Within DFT-PBEsol, GeSb2S2Te2 (space group Pmm2, #25) is found to have a formation energy of -0.06 eV atom⁻¹.
Within PET-OMat-S (machine-learned potential), PdCuIn2 (space group P-6m2, #187) is found to have a formation energy of -0.11 eV atom⁻¹.
OsCoSn4 (space group I422) was studied in DFT-PBEsol, where its formation energy equals -0.05 eV atom⁻¹.
NbCo4Pt (space group F-43m, #216) was studied in DFT-r2SCAN (remark: doubtful), where its formation energy equals -0.23 eV atom⁻¹.
Within PET-MAD-S 1.6 (machine-learned potential), TaPt4SSe9 (space group P3m1) (remark: doubtful: it includes the strain energy of another functional's geometry) is found to have a formation energy of -0.56 eV atom⁻¹.
Within SCAN+rVV10, C5FeSe5 (space group C2/c, #15) (remark: doubtful: it includes the strain energy of another functional's geometry) is found to have a formation energy of 1.03 eV atom⁻¹.
Within DFT-PBEsol, SrMnCl4 (space group P2/m, #10) (remark: doubtful: it includes the strain energy of another functional's geometry) is found to have a formation energy of -1.72 eV atom⁻¹.
Within MS-PBEl, BiSbTe3 (space group R3m, #160) (remark: doubtful: it relaxed to a cell whose proportions differ from the given one's by over 8%) is found to have a formation energy of 0.01 eV atom⁻¹.
Within DFT-HSE06, CaMgAg2Al2 (space group P-3m1, #164) (remark: doubtful: it includes the strain energy of another functional's geometry) is found to have a formation energy of -0.21 eV atom⁻¹.
Within DFT-PBEsol, Cs3RbF4 (space group Im-3m, #229) is found to have a formation energy of -2.58 eV atom⁻¹.
Within DFT-HSE06, Hf3Ga3Al2 (space group Pmmm) is found to have a formation energy of -0.46 eV atom⁻¹.
V3PbC (space group Cmcm, #63) was studied in DFT-r2SCAN, where its formation energy equals -0.20 eV atom⁻¹.